DFT results

Ba$_3$CaGa$_3$ in P6$_3$/mmc, no. 194, point defect Va$_{Ca}^{0}$, 42-atom cell by rev-vdW-DF2 → density of states within about 0.4 eV of the Fermi energy 0.660 states/eV per atom
Au2Cu3In in P-62m, (10-10) surface, 8.5 Å film by r²SCAN → work function Φ 4.9 eV
Ba2Ti6O13 in C2/m, Y substituting for Ti (site 3 of 3), 1 in 12 by PBEsol → density of states within about 0.4 eV of the Fermi energy 0.293 states/eV per atom
InGa2AlSb4 in Amm2, neutral Sb vacancy (next to 1 Al, 2 Ga and 1 In), 32-atom cell by HSE06 → calculated occupied-unoccupied gap 0.000 eV
ordered In$_{0.8}$Al$_{0.2}$As$_{0.6}$Sb$_{0.4}$(11$\bar{2}$0) slab in R3m, no. 160, 8.7 Å film by HSE06 (remark: doubtful: it includes the strain energy of another functional's geometry) → surface energy per unit area 0.4 J m-2
GaAl6P3As4 in C2/m, Mg substituting for Al (next to 5 As and 1 P), 1 in 18 by HSE06 → density of states within about 0.4 eV of the Fermi energy 0.301 states/eV per atom
half-Heusler MgNiSb in F$\bar{4}$3m, no. 216, point defect Cd$_{Mg}$, 1 in 8 by PBEsol → substitutional energy 0.8 eV
TiVSn2S8 in P2/m, sheet, 1 layer by r2SCAN+D3(BJ) → calculated band gap 0.0 eV